Calculated properties

amorphous InGaZnO$_4$ with a low mass density of 5.24 g cm⁻³, O atom (bonded to 1 Ga and 3 Zn at 1.84 to 2.03 Å), defect-free, quenched sample 5 by r2SCAN (remark: such values missed their lab check; a learned potential made the glass) → quadrupole coupling C_Q of ¹⁷O 2.31 MHz, field-gradient asymmetry η 0.58
gas-phase ion-pair formation e⁻ + TiCl(OMe)2 → TiCl(OMe)⁺ + OCH3⁻ + e⁻ by B2GP-PLYP-D3(BJ)//ωB97X-D3(BJ) (remark: not checked against measurements) → thermochemical threshold energy at 0 K 10.26 eV
amorphous Si3N4 with 4.3 NH2 and 4.3 NH per nm², (cyclopentadienyl)tris(dimethylamido)hafnium adsorbed on a full inhibitor layer of benzenethiol (bound by PhSH + NH2* → C6H5S* + NH3; 3.4 per nm²), 1.16 nm² cell by r2SCAN+rVV10 (remark: one patch of a glass that a learned potential made; the slab has a lower form) → shortest distance from the molecule's H to an inhibitor's H 2.22 Å, height of the precursor's Hf above the undisturbed layer's top heavy atom 2.1 Å, net Bader charge of the adsorbed molecule 0.00 e
amorphous form of In$_2$O$_3$, O atom (bonded to 4 In; 2.64 Å from the defect) at interstitial H (charge -1; as a hydroxyl; nearest metals In at 2.5 Å, In at 2.5 Å, In at 2.6 Å, In at 2.8 Å and In at 2.8 Å) by LAK on r2SCAN geometries (remark: such values missed their lab check; a learned potential made the glass; it may ionize in a larger cell; metals trap two of the electrons, and in HSE06 such forms are almost never as stable as charge +1; includes a lasting rearrangement of the glass) → quadrupole coupling C_Q of ¹⁷O -3.61 MHz
OH-terminated amorphous SiO$_2$ (4.1 OH nm⁻²), reaction MoF6 → MoF5* + F* at a full inhibitor layer of (dimethylamino)trimethylsilane (bound by SiMe3(NMe2) + H* → SiC3H9* + C2H7N; 2.8 per nm²), less one molecule per cell,, 1.45 nm² cell by optB88-vdW//r2SCAN+rVV10 (remark: not checked against measurements; one patch of a glass that a learned potential made; the slab has a lower form) → reaction energy (from the separated reactants to the adsorbed products) -0.74 eV
Hacac on Ru(10$\bar{1}$1), Hacac: acetylacetone (enol) by r2SCAN+rVV10//rev-vdW-DF2 (remark: the same calculation in rev-vdW-DF2 missed its lab check) → adsorption energy (negative if bound) -2.54 eV, formation energy (against CH4(g), H2O(g) and H2(g)) 3.49 eV
acid dissociation [MgF(H$_2$O)$_5$]⁺ ⇌ [MgF(OH)(H$_2$O)$_4$] + H⁺ in water by r2SCAN-D4/SMD//B3LYP-D4 with 12 explicit outer waters (remark: the same calculation in ωB97M-V/SMD missed its lab check; the method's mean absolute error on like measurements is 2.6 log units) → pKa at 25 °C 7.2
a-Ga-Zn-O (cation ratio Ga:Zn = 1:2), Zn atom (bonded to 4 O; 2.87 Å from the defect) at an O vacancy (charge +2; the missing O was bonded to 4 Zn; nearest metals Zn at 2.1 Å, Zn at 2.4 Å, Zn at 2.5 Å, Zn at 2.9 Å and Ga at 3.0 Å) by HSE06 on r2SCAN geometries (remark: such values missed their lab check; a learned potential made the glass; includes a lasting rearrangement of the glass) → quadrupole coupling C_Q of ⁶⁷Zn 21.5 MHz